Calculated properties

CaF2 [Fm-3m], S on F's site / HSE06 / nearest-neighbor S-Ca distance (charge state 0) 2.59 angstrom / Δr(S) from the lattice site, q = 0 0.01 angstrom / nearest-neighbor S-Ca distance (charge state -1) 2.49 angstrom / Δr(S) from the lattice site, q = -1 0.01 angstrom